r²SCAN+rVV10 predicts that a substrate-free TiO$_2$ film (tetragonal rutile, P42/mnm) with (100) orientation and 6 layers of cations (2×2 cell, with 3 × (O replaced by 2 F) on each face per 54 Å² cell) (remark: not checked against measurements) has a surface stress f$_{xx}$ (x along the 5.90 Å cell edge, tensile > 0) of 0.31 N/m, a surface stress f$_⊥$ (perpendicular to the 5.90 Å cell edge, positive for tension) of 0.10 N/m and a magnitude of the surface shear stress along the 5.90 Å cell edge of 0.18 N/m.